Simulation summary

crystal & system & functional & remark & log10 of the equilibrium fractional coverage by the intact molecule, ignoring reactions (250 °C) \\
\hline
clean (0001) facet of Ru & (cyclopentadienyl)trimethoxohafnium adsorbed on a full inhibitor layer of (dimethylamino)trimethylsilane (bound by SiMe3(NMe2) → SiC5H14N* + ½ H2; 1.9 per nm²), less one molecule per cell,, A = 1.57 nm², P = 10 Pa & transition-state theory on r2SCAN+rVV10 & not checked against measurements; with estimated vibrations & 0.0 \\
NH$_{2}$-functionalized α-cristobalite SiO$_{2}$(101) (4.9 groups nm⁻²) & RuO4 adsorbed, A = 1.63 nm², P = 10 Pa & transition-state theory on optB88-vdW//r2SCAN+rVV10 & not checked against measurements; the slab has a lower form; the surface is metastable, as it has a lower form & -7.7 \\